First-principles data

compound, symmetry, system, theory, result
InPd₂Sr, P6₃/mmc, "(101̄0) surface, slab thickness = 11.9 Å", LDA, average DOS within approximately ±0.2 eV of the Fermi level 0.467 states/eV per atom
Ru₅Cr₈, -, "(101̄1)-oriented slab, ~8 Å thick, outermost Cr replaced by Ta", HISS, average DOS within approximately ±0.2 eV of the Fermi level 0.672 states/eV per atom
TiRhSi, -, "(100) film, about 12 Å thick, with Nb for the outermost Ti", r2SCAN, average DOS within approximately ±0.2 eV of the Fermi level 0.592 states/eV per atom; DOS spin polarization near EF 11.75 %; maximum site-projected spin moment 0.531 μ_B
Sn₄Pt₃, C2/m, "(001) surface, slab thickness = 10.8 Å", r2SCAN, average DOS within approximately ±0.2 eV of the Fermi level 0.472 states/eV per atom